monoclinic Ga₈C (space group No. 12) by DFT (r2SCAN) → density 5.72 g/cm³, energy above competing phases 146 meV/atom, cohesive energy 3.22 eV/atom, states at Fermi level 0.20 per eV per atom
tetragonal Ti₂VGa(001) surface (space group No. 123) by DFT (r2SCAN) → surface energy 1.95 J/m2
orthorhombic BaMn₂N₂ (space group No. 71) by DFT (r2SCAN) → energy of formation -0.65 eV/atom
orthorhombic Ce₂ReN₃ (space group No. 71) by DFT (r2SCAN) → bulk modulus 204 GPa
monoclinic AgCo₂InTe₆ (space group No. 4) by r²SCAN+rVV10 → energy of formation -0.21 eV/atom
monoclinic HfV₄O₆ (space group No. 5) by r²SCAN+U → shear modulus 91 GPa, Young's modulus 230 GPa
orthorhombic BaIn₂ (space group No. 74) by DFT (r2SCAN) → shear modulus 25 GPa, Young's modulus 60 GPa
CoSnF4 (space group P21/c) by r²SCAN+U+rVV10 → largest atomic moment 2.63 μB, magnetisation 0.00 T, lead of parallel spins over the best other order -10.2 meV per magnetic atom
triclinic NaTi(HF₂)F₄ (space group No. 2) by G0W0@r²SCAN → least direct gap by G0W0 from r2SCAN 9.31 eV, excess of the least direct gap over the band gap by G0W0 from r2SCAN 0.01 eV
orthorhombic Ir₂FeGa (space group No. 63), double counting: fixed, kelvin: 600 by r²SCAN+DMFT at 600 K with a fixed double counting → magnetic ions' share of the states at the poorer edge of the gap by DMFT, taken as 0 if there is no gap or a wide band sets it 0.00 %
monoclinic NiTi₂NbN₅ (space group No. 4) by DFT (r2SCAN) → calculated band gap 0.26 eV
orthorhombic ScNiAl₂ (space group No. 63) by DFT (r2SCAN) → volume 15.7 Å³/atom
tetragonal magnesium carbodiimide (space group No. 122) by r²SCAN+rVV10 → density 1.98 g/cm³, energy above competing phases 113 meV/atom, cohesive energy 5.46 eV/atom
BaLaSbO5 (space group P-1) by DFT (r2SCAN) → energy of formation -2.71 eV/atom
rhombohedral Pb₃Fe₄O₉(10-11) surface (space group No. 148) by r²SCAN+U → surface energy 0.67 J/m2
cubic BiGaO₃ by DD-r²SCANH with spin-orbit coupling → calculated band gap 2.17 eV